DFT results

Calculations on CdZnSrF6 in P312 (-1% biaxial strain in the (0001) plane) with r2SCAN meta-GGA yield a mean atomic volume of 15.3 Å^3/atom.